Simulation summary

Formula & System & Functional & Remark & Result \\
\hline
the reaction Rh(MeCp)(chd)* → Rh(MeCp)* + chd* on Rh(211) precovered with 7.3 CO per nm² & 1.78 nm² cell, chd: 1,3-cyclohexadiene & optB88-vdW//rev-vdW-DF2 & the same calculation in rev-vdW-DF2 missed its lab check on clean surfaces' barriers; the saddle has no imaginary mode on a rigid slab; the layer rearranges into a higher form than its reference, and a lower one may exist; the saddle is mainly another motion than the bond's breaking & activation barrier relative to the adsorbed reactant 1.66 eV; E$_{TS}$ relative to the gas-phase reactant -0.91 eV \\
cleavage of Al(CH$_3$)$_3$Cl* into Al(CH$_3$)$_3$* and Cl* on the Al/Cu-terminated (101) surface of θ-phase CuAl$_2$ & - & rev-vdW-DF2 & this method missed its lab check; only an estimate, as no saddle converged & activation barrier relative to the adsorbed reactant 0.16 eV \\
elementary step N(CH$_3$)$_2$* → CH$_3$NCH$_2$* + H* on the Al termination of Al$_3$Ti(110) at 11.4 nm⁻² C precoverage & surface cell area 1.4 nm² & RPBE//rev-vdW-DF2 & the surface itself rearranges; an adsorbed state may be short-lived; the barrier may be too high, as the path starts above the reactants' lowest state; may include a further rebuilding of the surface & activation barrier relative to the adsorbed reactant 1.17 eV \\
loss of one N atom from adsorbed N$_2$O to the Ir(111) surface, leaving NO* and N*, at a PF$_3$ precoverage of 2.9 per nm² & surface cell area 1.03 nm² & r²SCAN+rVV10//rev-vdW-DF2 & the same calculation in rev-vdW-DF2 missed its lab check on clean surfaces' barriers; the barrier may be too high, as the path starts above the reactants' lowest state; the saddle has no imaginary mode on a rigid slab; an earlier saddle may be higher & activation barrier relative to the adsorbed reactant 0.53 eV; E$_a$ of the reverse step, with the products adsorbed apart as the reference 1.74 eV; E$_{TS}$ relative to the gas-phase reactant -0.28 eV; change in transition-state energy from the clean surface, with both energies relative to the gas 0.08 eV \\